Calculated properties

(0001) face of beta-Si3N4 carrying 6.0 NH2 sites and 6.0 NH sites per nm², band of the antisymmetric N-H stretch of weakly hydrogen-bonded NH2 bonded to Si (one mode per cell) at the reacting site after the step N-H* + N-Hf(NH2)3* → (N)2Hf(NH2)2* + NH3 (earlier: HfCl4 binds at N-H and loses Cl as HCl, then NH3 replaces the grafted group's Cl with NH2, releasing HCl (three times)), 1.5 nm² per periodic cell by PBEsol (remark: not checked against measurements; the product may have lower forms; rough, from few k-points) → infrared band strength per cell, summed over the two in-plane axes 54 km/mol
Ge(100)-(2×1), with one H on each dimer atom, band of the rock of CH3 bonded to N (mixed with the rock of CH3 bonded to C; rock of CH2 bonded to C and N; the higher in wavenumber of 2 such; one mode per cell) at the reacting site after the step Ge-H* + Hf(NEtMe)4 → Ge-NEtMe* + HfH(NEtMe)3, 1.3 nm² cell by r²SCAN+rVV10 (remark: not checked against measurements; the product may have lower forms) → per-cell infrared absorption intensity for light polarized normal to the surface 0.1 km/mol
clean Si0.5Ge0.5(001)-2×1, band of the antisymmetric B-H stretch of BH2 bonded to Si (one mode per cell) at the reacting site after the step BH3(g) → BH2* + H* (at the two atoms of one dimer (bare Si and bare Si)), 2.5 nm² per periodic cell by r²SCAN+rVV10 (remark: not checked against measurements; the product may have lower forms) → per-cell infrared absorption intensity for light polarized normal to the surface 0.1 km/mol
α-cristobalite SiO2(101) surface with 4.9 single silanol groups per nm², band of the Si-O stretch of OH bonded to Si (mixed with the symmetric N-C stretch of CH3 bonded to N; the higher in wavenumber of 2 such; 2 modes per cell) at the reacting site after the step O-H* + Mo(NMe2)4 → O-Mo(NMe2)3* + HNMe2, 1.6 nm² per periodic cell by r²SCAN+rVV10 (remark: not checked against measurements; the product may have lower forms) → per-cell infrared absorption intensity for light polarized normal to the surface 150 km/mol
clean (111) surface of copper, band of the antisymmetric Mo-Cl stretch of Cl bonded to Cu and Mo (one mode per cell) at the reacting site after the step MoO2Cl2 → MoOCl2* + O*, 0.9 nm² per periodic cell by r²SCAN+rVV10 (remark: not checked against measurements; the product may have lower forms) → per-cell infrared absorption intensity for light polarized normal to the surface 0.0 km/mol
Mo(110), with half a layer of O in threefold hollows (2×1), band of the rock of CH3 bonded to N (the highest in wavenumber of 4 such; one mode per cell) at the reacting site after the step SiMe3(NMe2) → SiMe3* + NMe2*, 1.1 nm² cell by r²SCAN+rVV10 (remark: not checked against measurements; the product may have lower forms) → per-cell infrared absorption intensity for light polarized normal to the surface 2.1 km/mol
otherwise clean Si0.75Ge0.25(001)-2×1, band of the Si-H stretch of SiH bonded to Ge and two Si (one mode per cell) at the reacting site before the step H* + H* → H2(g) (at the two atoms of one dimer (Si-H and Si-H)), 2.4 nm² cell by PBEsol (remark: not checked against measurements; rough, from few k-points) → infrared band strength per cell, summed over the two in-plane axes 16 km/mol
Ru(0001)-(2×2)-O (hcp hollow, 1/4 ML), band of the rock of CH3 bonded to C (mixed with the twist of CH2 bonded to C and Zn; the highest in wavenumber of 4 such; one mode per cell) at the reacting site after the step ZnEt2 → ZnEt* + Et*, 1.0 nm² per periodic cell by r²SCAN+rVV10 (remark: not checked against measurements; the product may have lower forms) → per-cell infrared absorption intensity for light polarized normal to the surface 0.0 km/mol
half a monolayer of O in threefold-hollow sites on W(110), 2×1, band of the torsion of CH3 bonded to N (mixed with the W-N stretch of N bonded to two C and two W; one mode per cell) at the reacting site after the step SiMe3(NMe2) → SiMe3* + NMe2*, 1.1 nm² per periodic cell by r²SCAN+rVV10 (remark: not checked against measurements; the product may have lower forms; less sure, as it couples to atoms that were held) → per-cell infrared absorption intensity for light polarized normal to the surface 1.0 km/mol
OH-functionalized Si(111) surface with one group bonded to each top-layer Si, band of the antisymmetric Si-O stretch of O bonded to two Si (one mode per cell) at the reacting site after the step O-H* + SiMe3(NMe2) → O-SiMe3* + HNMe2, 1.2 nm² per periodic cell by rev-vdW-DF2 (remark: not checked against measurements; an idealized termination; the product may have lower forms) → per-cell infrared absorption intensity for light polarized normal to the surface 290 km/mol
hydroxylated monoclinic HfO2(-111) slab carrying 2.3 bridging and 2.3 terminal OH groups per square nanometer, band of the rock of CH3 bonded to Si (the higher in wavenumber of 2 such; 3 modes per cell) at the reacting site after the step O-H* + SiMe3(NMe2) → O-SiMe3* + HNMe2, 1.3 nm² per periodic cell by PBEsol (remark: not checked against measurements; the product may have lower forms; rough, from few k-points) → infrared band strength per cell, summed over the two in-plane axes 340 km/mol
a-InGaZnO4 terminated by OH at an areal density of 6.9 nm⁻², band of the Si-Cl stretch of Cl bonded to Si (mixed with the Si-Si stretch of Si bonded to three Cl and Si; the higher in wavenumber of 2 such; one mode per cell) at the reacting site after the step O-H* + O-Si(SiCl3)Cl2* → (O)2Si(SiCl3)Cl* + HCl (earlier: Si2Cl6 binds at O-H and loses Cl as HCl; SiCl3 = trichlorosilyl), 1.2 nm² per periodic cell by r²SCAN+rVV10 (remark: not checked against measurements; one small patch, and a learned potential made the glass; the product may have lower forms) → per-cell infrared absorption intensity for light polarized normal to the surface 20 km/mol